First-principles data

compound, space group, system, functional, onsite force constant Φii of the barium atom along any direction [eV/Å²]
C, Fd-3m, "Ba on C's site, charge -2", r²SCAN, 35.9